With PBE, we obtain for hexagonal La2BiI (space group P63/mmc) a net magnetization of 0.00 μ_B/atom. With r2SCAN, we obtain for rhombohedral BiCuF6 (space group R-3) a net magnetization of 0.00 μ_B/atom. With r2SCAN, we obtain for rhombohedral CsRb2YF6 (space group R3) a net magnetization of 0.00 μ_B/atom. Calculations on rhombohedral strontium nitride bromide (Sr2NBr) (space group R-3m) with HSE06 yield a net magnetization of 0.00 μ_B/atom. With vdW-DF3-opt2, we obtain for triclinic NbWO3Br5 (space group P1) a net magnetization of 0.00 μ_B/atom. With PBE, we obtain for monoclinic KMn2O4 (space group P21/m) a net magnetization of 0.71 μ_B/atom. With r2SCAN, we obtain for trigonal barium thioaluminate (BaAl2S4) (space group P3121) a net magnetization of 0.00 μ_B/atom. Calculations on KCdP (space group P63/mmc) with r2SCAN yield a net magnetization of 0.00 μ_B/atom. With r2SCAN, we obtain for tetragonal ZnGa2GeAs4 (space group I-4) a net magnetization of 0.00 μ_B/atom. Calculations on orthorhombic MnFeCoSi6 (space group Pmm2) with r2SCAN yield a net magnetization of 0.00 μ_B/atom. Calculations on monoclinic ordered K0.5Na0.5AuS2 (space group C2/m) with HSE06 yield a net magnetization of 0.00 μ_B/atom. With r2SCAN, we obtain for orthorhombic Co6AsP2 (space group Amm2) a net magnetization of 0.00 μ_B/atom.